Computed values

* monoclinic ZrO2, N–vacancy complex (N_O–V_O), in its lowest form at each charge: HSE06 (remark: its two charges lie on unlike sites or axes; not checked against measurements) E(0/-) - E_VBM 4.40 eV, pressure coefficient of the (0/-1) transition level relative to the valence band maximum 7 meV/GPa, pressure dependence of the (0/-1) level depth below EC, d(EC − ET)/dP -10 meV/GPa
* Bi-for-Se substitution in a freestanding 2H-phase WSe2 monolayer: HSE06 (remark: such values missed their lab check) E(+/0) - E_VBM -0.09 eV, E_CBM - E(+/0) 2.16 eV, (+1/0) transition level referenced to vacuum -5.56 eV, E(0/-) - E_VBM 0.79 eV, E_CBM - E(0/-) 1.28 eV, (0/-1) transition level referenced to vacuum -4.68 eV
* cubic Y2O3 [Ia-3], Si-on-O substitution (Si_O): r2SCAN with HSE06 band edges (remark: an unsure finite-size correction; a charge may not be stable; the host's gap may be too narrow; the carriers probably lie mostly on the host's atoms) E(5+/4+) - E_VBM 2.08 eV, E_CBM - E(5+/4+) 3.57 eV
* α-GaN, vacancy–F complex (V_Ga–F_i), in its lowest form at each charge: r²SCAN (remark: not checked against measurements) E(-/2-) - E_VBM 1.54 eV, pressure coefficient of the (-1/-2) transition level relative to the valence band maximum 7 meV/GPa, pressure dependence of the (-1/-2) level depth below EC, d(EC − ET)/dP 29 meV/GPa
* tausonite (SrTiO3), Cr interstitial defect (Cr_i): DD-RSH-CAM (remark: a lower state may be missing; less sure for a partly filled d or f shell; this method missed its lab check) E(4+/3+) - E_VBM 1.35 eV, E_CBM - E(4+/3+) 2.92 eV, E(3+/2+) - E_VBM 1.84 eV, E_CBM - E(3+/2+) 2.43 eV
* hafnium ad-atom on a single freestanding sheet of 2H-phase MoS2: dielectric-dependent range-separated hybrid r2SCAN (remark: the same atoms are lower as another defect; such values missed their lab check) E(2+/+) - E_VBM 0.38 eV, E_CBM - E(2+/+) 2.37 eV, (+2/+1) transition level referenced to vacuum -6.28 eV, E(+/0) - E_VBM 1.54 eV, E_CBM - E(+/0) 1.21 eV, (+1/0) transition level referenced to vacuum -5.11 eV
* H adsorbed on free-standing single-layer SnO: r2SCAN+rVV10 (remark: the carrier is lower when delocalised; an unsure charge correction; such values missed their lab check) E(-/2-) - E_VBM 4.15 eV, E_CBM - E(-/2-) -0.74 eV, (-1/-2) transition level referenced to vacuum -1.70 eV
* zinc blende SiGe, Si monovacancy (V_Si), an ordered alloy, net spin 3 μB at charge -1 and 2 μB at charge -2: r²SCAN (remark: the spin is unsure; this method missed its lab check) E(-/2-) - E_VBM 0.61 eV, E_CBM - E(-/2-) 0.16 eV
* α-quartz SiO2 [P3221], P-on-O substitution (P_O), net spin 1 μB at charge +2 and 2 μB at charge +1, in a metastable form at charge +1: HISS (remark: it has rearranged away from the named sites; this method missed its lab check) E(2+/+) - E_VBM 2.94 eV, E_CBM - E(2+/+) 6.03 eV
* an extra Cu atom in amorphous LaAlO3, mean over cells' lowest sites: r²SCAN (remark: not checked against measurements; a learned potential made the glass) E(2+/+) - E_VBM 1.34 eV, E(+/-) - E_VBM 3.23 eV
* Bi adsorbed on free-standing single-layer GaSe: HSE06 (remark: the defect holds the carrier little better than the perfect sheet does; such values missed their lab check) E(2+/+) - E_VBM -0.53 eV, E_CBM - E(2+/+) 3.37 eV, (+2/+1) transition level referenced to vacuum -6.84 eV
* cristobalite-like GeSe2 [I-42d], Mg-on-Ge substitution (Mg_Ge): r2SCAN+rVV10 with HSE06 band edges + a polaron self-interaction correction (remark: a charge may not be stable) E(0/-) - E_VBM 0.91 eV, E_CBM - E(0/-) 1.47 eV, E(-/2-) - E_VBM 0.92 eV, E_CBM - E(-/2-) 1.45 eV
* InAl7N8 [Cm], P on In's site, an ordered alloy: DD-RSH-CAM E(2+/0) - E_VBM 4.51 eV, E_CBM - E(2+/0) 0.71 eV
* zinc blende BP [F-43m], Cr interstitial defect (Cr_i): r2SCAN with HSE06 band edges (remark: a lower state may be missing; less sure for a partly filled d or f shell) E(+/0) - E_VBM 0.76 eV, E_CBM - E(+/0) 1.21 eV
* beta-Si3N4 [P63/m], Ge-on-Si substitution (Ge_Si), net spin 0 μB at charge 0 and 1 μB at charge -1: DD-r2SCAN (remark: one charge is never the lowest (negative U)) E(0/-) - E_VBM 6.27 eV, E_CBM - E(0/-) 0.68 eV
* As2Se3 [C2/m], Sn on As's site, on the 4i site with 6 Se neighbours at a mean 2.68 Å: HSE06 (remark: this method missed its lab check) E(+/-) - E_VBM 0.83 eV, E_CBM - E(+/-) 0.19 eV
* corundum (Al2O3), Rh interstitial defect (Rh_i), net spin 0 μB at charge +3 and 1 μB at charge +2, in a metastable form at charge +2: r²SCAN (remark: this method missed its lab check) E(3+/2+) - E_VBM 2.97 eV, E_CBM - E(3+/2+) 4.18 eV
* diamond (C), Al on a lattice site (Al_C), in its lowest form at each charge: HSE06 E(+/0) - E_VBM 0.05 eV, pressure coefficient of the (+1/0) transition level relative to the valence band maximum 0 meV/GPa, pressure dependence of the (+1/0) level depth below EC, d(EC − ET)/dP 5 meV/GPa
* B-Nb2O5, Ru interstitial defect (Ru_i): DD-RSH-CAM (remark: a lower state may be missing; less sure for a partly filled d or f shell; an unsure finite-size correction; the carriers may be the host's own; a charge may not be stable; this method missed its lab check) E(6+/5+) - E_VBM 0.71 eV, E_CBM - E(6+/5+) 4.26 eV
* rutile GeO2 [P42/mnm], W interstitial defect (W_i): HSE06 (remark: a lower state may be missing; the guest may have taken a host atom's site; spin-orbit coupling matters here, and is left out; less sure for a partly filled d or f shell; an unsure finite-size correction; the host's gap may be too narrow; this method missed its lab check) E(6+/5+) - E_VBM 1.26 eV, E_CBM - E(6+/5+) 2.55 eV
* bixbyite In2O3, Al-on-In substitution (Al_In), on the In site with 6 O neighbours at a mean 2.18 Å, net spin 1 μB at charge +1 and 0 μB at charge 0, in a metastable form at charge +1: DD-r2SCAN (remark: the host itself traps this carrier about as well) E(+/0) - E_VBM 0.86 eV, E_CBM - E(+/0) 2.66 eV
* α-GeSe, Ru interstitial defect (Ru_i): HSE06 (remark: a lower state may be missing; less sure for a partly filled d or f shell; a charge may not be stable; this method missed its lab check) E(0/-) - E_VBM 0.83 eV, E_CBM - E(0/-) 0.54 eV, E(-/2-) - E_VBM 0.91 eV, E_CBM - E(-/2-) 0.46 eV
* vacancy of Se beside a vacancy of Se across the layer in free-standing monolayer 2H-MoSe2: rev-vdW-DF2 (remark: such values missed their lab check) E(0/-) - E_VBM 1.31 eV, E_CBM - E(0/-) 0.19 eV, (0/-1) transition level referenced to vacuum -4.23 eV
* diamond cubic Si [Fd-3m], Au–H complex (Au_Si–H_i), net spin 1 μB at charge -1 and 0 μB at charge -2: HISS (remark: this method missed its lab check) E(-/2-) - E_VBM 1.21 eV, E_CBM - E(-/2-) 0.21 eV
* HfZrO4 [Pc], Co-on-Hf substitution (Co_Hf), net spin 2 μB at charge +1 and 3 μB at charge 0, in a metastable form at charge 0: DD-r2SCAN (remark: the same atoms are lower as another defect) E(+/0) - E_VBM 1.30 eV, E_CBM - E(+/0) 5.03 eV
* Zn_Sn defect in a free-standing 1T-SnS2 monolayer: r2SCAN+rVV10 + SOC (remark: the same atoms are lower as another defect; one charge is never the lowest in HSE06 (negative U); such values missed their lab check) E(+/0) - E_VBM -0.02 eV, E_CBM - E(+/0) 1.97 eV, (+1/0) transition level referenced to vacuum -7.13 eV
* hydrogen ad-atom on a single freestanding sheet of 2H-phase WTe2: dielectric-dependent range-separated hybrid r2SCAN (remark: the same atoms are lower as another defect; such values missed their lab check) E(+/0) - E_VBM 1.14 eV, E_CBM - E(+/0) 0.76 eV, (+1/0) transition level referenced to vacuum -4.06 eV, E(0/-) - E_VBM 1.44 eV, E_CBM - E(0/-) 0.46 eV, (0/-1) transition level referenced to vacuum -3.76 eV
* α-TeO2 [P41212], Ta on Te's site: r2SCAN with HSE06 band edges (remark: spin-orbit coupling matters here, and is left out; less sure for a partly filled d or f shell; the host's gap may be too narrow; this method missed its lab check) E(+/-) - E_VBM 2.56 eV, E_CBM - E(+/-) 1.61 eV
* vacancy of S in free-standing monolayer WSSe (Janus 2H): dielectric-dependent range-separated hybrid r2SCAN (remark: a charge is only barely stable; such values missed their lab check) E(+/0) - E_VBM 0.05 eV, E_CBM - E(+/0) 2.72 eV, (+1/0) transition level referenced to vacuum -6.07 eV
* Sn on Se's site in free-standing monolayer 1T-PtSe2: r2SCAN+rVV10 (remark: such values missed their lab check) E(+/0) - E_VBM 0.19 eV, E_CBM - E(+/0) 1.38 eV, (+1/0) transition level referenced to vacuum -5.76 eV, E(0/-) - E_VBM 1.04 eV, E_CBM - E(0/-) 0.53 eV, (0/-1) transition level referenced to vacuum -4.91 eV
* In on Mo's site in free-standing monolayer 2H-MoTe2: HSE06 (remark: such values missed their lab check) E(+/0) - E_VBM 0.00 eV, E_CBM - E(+/0) 1.57 eV, (+1/0) transition level referenced to vacuum -5.22 eV, E(0/-) - E_VBM 0.88 eV, E_CBM - E(0/-) 0.69 eV, (0/-1) transition level referenced to vacuum -4.34 eV
* N on O's site in amorphous In-Ga-Zn oxide (In:Ga:Zn = 5:1:6), at an O site originally bonded to In at 2.14 Å, In at 2.20 Å, In at 2.21 Å: HSE06 (remark: a learned potential made the glass; not checked against measurements, and a related check on crystals missed; one site in one model) E(+/-) - E_VBM 1.97 eV